Simulation summary

Formula  Symmetry  System  Theory  Remark  Result
Ta2Mo2C3  C2/m  -  r²SCAN  -  shear modulus 143 GPa; Young's modulus 360 GPa
monoclinic NaLiMgSiTe₄  Pc  -  the study of doping limits (r2SCAN+rVV10, against HSE06's band edges)  -  p-type doping limit above the valence-band top 0.75 eV
hexagonal platinum monogermanide  P6₃/mmc  -  revTPSS  -  magnetic moment 0.0 μB per atom
orthorhombic DyRuSi₂  Pbcm  -  r²SCAN  4f moments left out  magnetic moment 0.0 μB per atom
GaIr2O6  P42/mnm  -  r²SCAN  -  computed band gap 0.0 eV
monoclinic Sc₃CO₂  C2/m  -  GGA-PBEsol  -  shear modulus 132 GPa; Young's modulus 318 GPa
tetragonal Pr₇O₈Te₂  I4mm  -  r2SCAN+rVV10  4f moments left out; the magnetic order is undecided  largest atomic moment 0.06 μB; magnetisation 0.02 T; size of the spin polarisation at Fermi level 29 %
rhombohedral MnFe₃Co₄  R3̄m  -  r2SCAN, from the Fermi surface  -  mean plasma frequency 5.89 eV
tetragonal Hf₃TaNi₄InSn₃  P4̄m2  -  r²SCAN  -  bulk modulus 143 GPa
orthorhombic Ce₂Ni₄Al₃  Cmce  -  r²SCAN  -  bulk modulus 115 GPa
monoclinic Li₆CoAs₈O₂₄  C2  -  r2SCAN+U  -  largest atomic moment 2.61 μB; magnetisation 0.00 T; lead of parallel spins over the best other order -1 meV per magnetic atom
tetragonal copper thiophosphate  I4̄2m  -  r²SCAN  -  electronic permittivity by r2SCAN 9.09
trigonal Ca₁₈HfOsMo₄O₃₆  P3̄  -  r²SCAN  -  formation energy -2.9 eV per atom
orthorhombic RaTiO₃  Pbcm  -  HSE  -  computed band gap 5.5 eV
tetragonal Sr₄PtBO₃N  P4/nmm  -  r2SCAN+rVV10  -  volume 16 Å³ per atom
hexagonal ReTc₃  P6₃/mmc  -  r²SCAN  -  formation energy 0.0 eV per atom
tetragonal ZnAl₂GeAs₄  I4̄2m  -  HSE  -  volume 23 Å³ per atom
monoclinic aluminium arsenate  P2₁/c  -  r²SCAN  -  computed least direct gap 4.61 eV
triclinic TaMoO₄  P1̄  -  HSE  -  volume 13 Å³ per atom
orthorhombic BaYCuSe₃  Pnma  -  r²SCAN  -  magnetic moment 0.0 μB per atom
orthorhombic Na₂GaTeO₄F₃  Imma  -  r²SCAN  -  bulk modulus 105 GPa
rhombohedral Li₇Ag₂Ta₁₅O₄₄  R3  -  r²SCAN  -  formation energy -2.7 eV per atom
rhombohedral Ni₂IrPt₂  R3̄m  compare: mixture  GGA-PBEsol  -  volume in PBEsol 13.16 Å³ per atom; formation energy in PBEsol -0.015 eV per atom; largest moment on an atom in PBEsol 0.00 μB
triclinic bismuth niobate  P1̄  neutral oxygen-site vacancy  r²SCAN  -  change of the net moment by a vacancy 0.00 μB
Sc2Co3Ge  P63/mmc  (11-22) surface  r²SCAN  -  work function 3.9 eV
monoclinic ZnNiSi₂O₆(110) surface  C2/c  -  r²SCAN  -  adsorption energy of whole H2 in r2SCAN -0.14 eV
orthorhombic CuAu  Pmma  -  r²SCAN  -  magnetic moment 0.0 μB per atom
Sc2AlN  C2/c  neutral N vacancy, N-rich  r²SCAN  -  formation energy 4.9 eV
trigonal K₈Sc₉Zr₁₈O₁₈N₁₈  P3m1  -  r²SCAN  -  volume 13 Å³ per atom
Sr2Be3Al2O8  Pmn21  (120) surface  the study of adsorption in HSE06 (starting from r2SCAN's structures)  -  adsorption energy of F by HSE06 0.29 eV
rhombohedral strontium orthoborate  R3̄c  -  r²SCAN  -  mean surface energy of the equilibrium shape 0.84 J/m²; share of the equilibrium shape on its main form of face 31 %; flatness of the equilibrium shape 1.67; elongation of the equilibrium shape 1; sphericity of the equilibrium shape 0.90; formation energy of a 5 nm particle -3.003 eV per atom
monoclinic CsSi₃P₃  C2/m  -  HSE  -  computed least direct gap 0.94 eV